DFT results

## wurtzite GaN with B on 2.08% of the cation sites, stress-free, one quasi-random Ga47BN48 cell
LDA results
remark: not checked against measurements
open-circuit longitudinal sound velocity along the c axis: 8.19 km s⁻¹

## MoOCl₄* + SiH₃* → MoOCl₃* + SiH₃Cl* on Mo(321)
r2SCAN+rVV10//rev-vdW-DF2 results
remark: this method puts whole depositions too far uphill
Δ_rE for separately adsorbed species: 0.20 eV

## AlN(0001) with 75% of the surface Al atoms bearing NH₂ and 25% bearing NH₃, (1,3-cyclohexadiene)(p-cymene)ruthenium adsorbed, 10 Pa gas pressure, 1.00 nm² cell
transition-state theory on ωB97M-V//r2SCAN+rVV10 results
remark: not checked against measurements; crowded by its periodic images; the polar slab has an unscreened field
log10 of the equilibrium fractional coverage of the molecular (non-dissociated) precursor state at 250 °C, ignoring its reactions: -4.9

## β-Si3N4 (P63/m), Ge on Si's site next to a vacancy of N, charge 0, spin 1/2, on the N site with 3 Si at a mean 1.73 Å, about Cs symmetry, nucleus: N with 2 Si at 1.72 Å and 1 Ge at 1.95 Å, 3.02 Å from the atom with the most spin
HSE results
principal component of A(¹⁴N) with the smallest absolute value: 16.3 MHz
nitrogen-14 hyperfine interaction tensor eigenvalue with the middle absolute value: 16.4 MHz
A(¹⁴N) principal value (largest in magnitude): 22.2 MHz
core contribution to A_iso(¹⁴N): -1.50 MHz

## amorphous InGaZnO4 of low density (5.53 g/cm³), Ga atom (bonded to 4 O; to 5 O without the defect; 2.44 Å from the defect) at interstitial H (charge -1; as a hydroxyl; nearest metals Ga at 2.3 Å, Ga at 2.4 Å, Ga at 3.0 Å, Ga at 3.0 Å and Ga at 3.1 Å)
r²SCAN results
remark: not checked against measurements; a learned potential made the glass; metals trap two of the electrons, and in HSE06 such forms are almost never as stable as charge +1; includes a lasting rearrangement of the glass; without the cell's charged background, about 0.2 eV higher per unit of positive charge; with the core hole its sign may differ
ΔE_B(Ga 1s, initial state) with respect to the pristine-film Ga average: 0.24 eV
Ga 1s BE shift (initial state only, same atom, defective minus pristine): 0.71 eV

## CF3I adsorbed on hydroxylated α-Al2O3(0001), with 15.3 bridging OH per nm², coverage 0.73 per nm², intact
rev-vdW-DF2//r2SCAN+rVV10 results
remark: not checked against measurements
E_ads (negative for stable adsorption): -0.53 eV

## diffusion of the pair of substitutional O and a vacancy on N sites along the Σ3 (111)[1-10] symmetric tilt grain boundary in rock-salt TiN
RPBE results
remark: not checked against measurements
ΔE_seg (reference: same defect in bulk TiN, negative = segregation favored): -0.16 eV

## gas-phase reaction Ru(EtCp)2 + Si(OH)(NH2)3 → Ru(OSi(NH2)3)(EtCp) + EtCpH, second reactant: a molecular model of a silanol on nitride; surface modeled: silicon nitride; EtCpH: 1-ethylcyclopentadiene
ωB97X-D3(BJ) results
H–C internuclear separation for the new bond in the second-listed product: 1.11 Å
Mayer's bond order for the new hydrogen-carbon bond in the second-listed product: 0.92

## Ir (#225), interstitial chlorine (Clᵢ), energetically preferred site, Cl with 4 neighboring Ir
r²SCAN results
lowest of the three local vibrational mode energies of Cl (host atoms fixed): 64 meV
second-lowest of the three local vibrational mode energies of Cl (host atoms fixed): 64 meV
highest vibrational mode energy ħω of Cl (host atoms fixed): 64 meV

## rutile-based superlattice of TiO₂ and GeO₂ layered parallel to the (001) plane, fully relaxed C2/m cell, repeat of 7 + 1 cation layers, referred to ideal rutile axes, a no longer than b
GGA-PBEsol results
remark: not checked against measurements
cell length a: 4.575 Å
unit-cell edge length b: 4.575 Å
c-axis length: 2.936 Å
formula-unit volume: 30.73 Å^3
maximum lattice angle deviation from 90°: 0.2 degrees

## [HfF(OH)(H₂O)₅]²⁺(aq) + HF(aq) ⇌ [HfF₂(H₂O)₆]²⁺(aq)
PBE0-D3(BJ)/SMD//B3LYP-D4 with no outer waters results
remark: not checked against measurements, and ωB97M-V/SMD's mean absolute error on binding constants is 8.1 log units
decadic logarithm of K_eq at 25 °C: 7.3

## pristine Ru(0001), tetrakis(tert-butoxo)hafnium adsorbed on a full inhibitor layer of aniline (bound by aniline → C6H6N* + ½ H2; 1.9 per nm²), 10 Pa gas pressure, 1.57 nm² cell
transition-state theory on r2SCAN+rVV10 results
remark: not checked against measurements; with estimated vibrations
log10 of the equilibrium fractional coverage of the molecular (non-dissociated) precursor state at 250 °C, ignoring its reactions: -4.5

## amorphous SiBCN with 8% H (modelled as Si28B24N54C8H10), reaction Si-C + NH3 → Si-NH2 + H-C of one molecule with one Si-C bond, at one 1.81 Å bond picked as typical, with the attacked Si bonded to 2 N and 2 C, and the leaving C to 2 B and 2 Si at angles of 81°, 104° and 132° to the bond
r2SCAN+rVV10 results
remark: the glass is a bond-switching model; other bonds change too; this glass's gap and easiest reactions may be those of defects; the attacked bond doesn't fully break
zero-point energy (ZPE) contribution to the transition state energy, referenced to the isolated molecule and the empty glass: 0.01 eV
ZPE correction to the reaction energy (from the gas-phase molecule and pristine glass): 0.09 eV

## cubic Y2O3 (Ia-3), interstitial B
r²SCAN results
remark: this charge state isn't settled
Q_Bader(B), q = +3: 2.39 e
Q_Bader(B), q = +1: 1.00 e
Q_Bader(B), q = 0: 0.50 e
Q_Bader(B), q = -1: 0.01 e

## amorphous InGaO_x (In/Ga = 1/2), O atom (bonded to 2 In and 1 Ga; 3.19 Å from the defect) at an O vacancy (charge +2; the missing O was bonded to 4 In; nearest metals In at 2.0 Å, In at 2.2 Å, In at 2.5 Å, Ga at 3.2 Å and In at 3.5 Å)
r²SCAN results
remark: such values missed their lab check; a learned potential made the glass; includes a lasting rearrangement of the glass
¹⁷O quadrupole coupling constant (C_Q): 4.66 MHz
electric field gradient asymmetry parameter: 0.37

## Si, selenium on a lattice site (SeSi), +1 charge state with 1 unpaired e⁻
HSE results
remark: from a small supercell, whose images affect the defect strongly
interatomic separation r(Se-Si) for the 3 Si atoms closest to Se: 2.52 Å
Se–Si bond-stretching stiffness for each of the 3 Si atoms closest to Se: 2.0 eV/Å²
Se–Si distance (4th nearest Si atom): 2.52 Å
bond-stretching force constant k between Se and its 4th closest Si atom: 3.1 eV/Å²

## BaGaGe (#194), r²SCAN geometry
LAK + Boltzmann transport with a constant relaxation time results
remark: the same calculation in r2SCAN missed its lab check on Hall coefficients for a constant mean free path; a component's sign depends on the scattering that is assumed
295 K ordinary Hall coeff. (low field, B along a, − for electrons, + for holes): 0.000 ×10⁻¹⁰ m³/C
ordinary Hall coefficient R_0 in the low-field limit (T = 295 K, H ∥ c, negative for electrons): -4.02 ×10⁻¹⁰ m³/C
direction-averaged ordinary low-field Hall coefficient R_H at 295 K (negative for electrons): -1.34 ×10⁻¹⁰ m³/C

## an isolated pair of neutral As and Te atoms, lowest electronic state found, relative to the separate atoms
scalar-relativistic ωB97M-V results
remark: not checked against measurements
potential energy of interaction with the atoms 0.8 Å apart: 512.1 eV
potential energy of interaction with the atoms 0.9 Å apart: 313.5 eV
potential energy of interaction with the atoms 1 Å apart: 196.4 eV
potential energy of interaction with the atoms 1.1 Å apart: 126.6 eV
potential energy of interaction with the atoms 1.2 Å apart: 83.20 eV
potential energy of interaction with the atoms 1.3 Å apart: 55.00 eV

## first transition state in the aqueous cleavage of the Si-N bond of Si(CH2SiH3)(OH)2-NHSiH3 (a cluster model of SiCN) by acid hydrolysis with H3O⁺, 3 further explicit waters, etchant at 1 mol/L, associative path; at this point: Si-O forms
B3LYP-D4/C-PCM results
silicon–nitrogen separation along the bond to the leaving group: 1.892 Å
magnitude of the imaginary wavenumber: 91 cm⁻¹
Si-O distance (forming bond): 2.358 Å
forming bond–leaving group bond angle: 173 degrees

## the gas-phase reaction GaBr3(SMe2) → GaBr3 + Me2S
ωB97M-V//PBE0-D3(BJ) results
remark: this method missed its lab check
bond dissociation energy at 298 K (as an enthalpy): 104.7 kJ mol⁻¹
G(products) − G(reactants) at 298 K and 1 bar: 58 kJ mol⁻¹
G(products) − G(reactants) at 500 K and 1 bar: 24 kJ mol⁻¹
G(products) − G(reactants) at 700 K and 1 bar: -10 kJ mol⁻¹

## pristine Cu(111), tetraisopropoxohafnium adsorbed on a full inhibitor layer of acetylacetone (enol) (bound by Hacac → C5H7O2* + ½ H2; 2.7 per nm²), less one molecule per cell,, 10 Pa gas pressure, 1.48 nm² cell
transition-state theory on optB88-vdW//r2SCAN+rVV10 results
remark: not checked against measurements; with estimated vibrations
log10 of the equilibrium fractional coverage of the molecular (non-dissociated) precursor state at 250 °C, ignoring its reactions: -5.4

## NiSi (#62), free-standing (001) slab, 0.84 nm thick,, 12-atomic-layer slab, Si-terminated on both sides, unrelaxed spacing of 0.59 Å to the subsurface Ni layer, ordered O adlayer (5.9 atoms/nm²) on the top surface, T = 300 K, transport along [010], projected onto atomic spheres
r²SCAN results
relative contribution of atomic layer 6 from the top (nickel) to the ballistic conductance: 13.7 %
relative contribution of atomic layer 7 from the top (nickel) to the ballistic conductance: 12.7 %
relative contribution of atomic layer 8 from the top (silicon) to the ballistic conductance: 3.6 %
relative contribution of atomic layer 9 from the top (silicon) to the ballistic conductance: 3.2 %
relative contribution of atomic layer 10 from the top (nickel) to the ballistic conductance: 14.0 %
relative contribution of atomic layer 11 from the top (nickel) to the ballistic conductance: 16.7 %

## bare W(110), reaction MoO2Cl2 → MoOCl2* + O* at a full inhibitor layer of pyridine (bound by pyridine → C5H4N* + ½ H2; 4.7 per nm²), less one molecule per cell,, 1.48 nm² cell
r2SCAN+rVV10 results
remark: not checked against measurements; the inhibitors move aside, over an unknown barrier; the top may be a constrained point on the way into the layer
energy of the transition state with respect to the separated reactants: -1.44 eV
change in transition-state energy due to the inhibitor (inhibited − uninhibited, most favorable site on each): 3.59 eV

## reaction Ta(CH3O)* + H* → Ta* + CH3OH* on N-terminated ε-TaN(10-11)
harmonic transition-state theory on RPBE//rev-vdW-DF2 results
remark: only an estimate, as no saddle converged
log10 of the forward rate constant in s⁻¹ at 200 °C, per site at unit coverages: -23.9
log10 of the forward rate constant in s⁻¹ at 300 °C, per site at unit coverages: -17.6
log10 of the forward rate constant in s⁻¹ at 400 °C, per site at unit coverages: -13.2
log10 of the reverse reaction rate per site in s⁻¹ at unit coverages and 300 °C: 5.8

## gas-phase abstraction Ir(acac)(cod) + OH → Ir(cyclo[CH2CH2CHCHCH2CHCHCH])(acac) + H2O, acac: acetylacetonate, cod: 1,5-cyclooctadiene
transition-state theory with Eckart tunneling on PW6B95-D3(BJ)//ωB97X-D3(BJ) results
remark: not checked against measurements; overstated, as the saddle lies below the reactants
base-10 logarithm of the limiting high-pressure rate constant k_∞ in cm³ molecule⁻¹ s⁻¹ at 100 °C: -10.0
base-10 logarithm of the limiting high-pressure rate constant k_∞ in cm³ molecule⁻¹ s⁻¹ at 200 °C: -10.5
base-10 logarithm of the limiting high-pressure rate constant k_∞ in cm³ molecule⁻¹ s⁻¹ at 300 °C: -10.9
base-10 logarithm of the limiting high-pressure rate constant k_∞ in cm³ molecule⁻¹ s⁻¹ at 400 °C: -11.1

## a-SiC:H with 42 at.% H (modeled as Si₄₀C₄₄H₆₀), one Ar atom, at the limiting aperture of a single model cell, centered 1.51 Å from the closest atom of the undeformed glass, with a nearest contact of 2.16 Å from diffusant Ar to network H
r2SCAN+rVV10 results
remark: not checked against measurements; the glass is a bond-switching model
E_TS − E_gas for permeation (TS: highest point of the easiest path through the glass, gas: free-gas reference state): 1.20 eV
diffusion energy barrier ΔE_diff (top of the easiest pathway through the glass, with the lowest-energy site as zero): 1.33 eV
zero-point contribution to the permeation barrier: 0.02 eV

## 4H-SiC (P63mc), P on C's site next to interstitial N, 4H polytype, charge 0, on the C site with 4 Si at 1.88 to 1.90 Å, atom: N with 1 C at 1.44 Å and 3 Si at 1.65 to 2.06 Å, part of the defect
PBEsol ΔSCF on r2SCAN geometries results
remark: such values missed their lab check
N 1s core-level binding energy shift relative to substitutional N on the C site in charge state +1: -2.44 eV

## gaseous GeH2F, name: fluorogermyl radical
binary-encounter-Bethe (BEB) theory on Hartree-Fock orbitals with an ωB97M-V threshold results
remark: not checked against measurements
electron collisional ionisation rate coefficient in a Maxwellian plasma with kT_e = 2 eV: 1.5e-16 m³/s
electron collisional ionisation rate coefficient in a Maxwellian plasma with kT_e = 3 eV: 1.1e-15 m³/s
electron collisional ionisation rate coefficient in a Maxwellian plasma with kT_e = 5 eV: 6.5e-15 m³/s
electron collisional ionisation rate coefficient in a Maxwellian plasma with kT_e = 10 eV: 3.3e-14 m³/s

## Ce-doped ZrO₂ in the polar Pca2₁ phase, 12.5% of cation sites, with the dopants aggregated on neighbouring sites, uniform switching with interconversion of polar and spacer layers, Zr₂₈Ce₄O₆₄ supercell, no external stress
HSE06 on r2SCAN+rVV10 geometries results
remark: not checked against measurements
polarization reversal barrier: 22.3 meV per formula unit

## ligand substitution reaction [In(H₂O)₆]³⁺ + C₂H₃N₃ → [In(C₂H₃N₃)(H₂O)₅]³⁺ + H₂O in water, ligand, in any protonation state: 1,2,3-triazole
LC-ωPBE-D3(BJ)/SMD//B3LYP-D4 with no outer waters results
remark: the same calculation in ωB97M-V/SMD missed its lab check; the method's mean absolute error on like measurements is 8.8 log units
log10 of the stability constant at 25 °C: 3.0

## decomposition of adsorbed SiFI to adsorbed SiF and adsorbed I on the silicon-terminated (10-11) face of hexagonal MoSi₂
rev-vdW-DF2 results
remark: this method missed its lab check; the surface itself rearranges
E_a from the adsorbed reactant: 0.36 eV

## layer of O adatoms on Si-terminated IrSi (011) (axes b < a < c), simulation cell of 1.57 nm² in the surface plane
rev-vdW-DF2 results
remark: the surface itself rearranges; may be far too high, as forms that rebuild the surface were set aside
work function Φ at 14.0 nm⁻²: 6.44 eV
layer-averaged Bader charge of the adsorbates at a surface density of 14.0 nm⁻²: -1.36 e
work function Φ at 14.6 nm⁻²: 6.53 eV
layer-averaged Bader charge of the adsorbates at a surface density of 14.6 nm⁻²: -1.35 e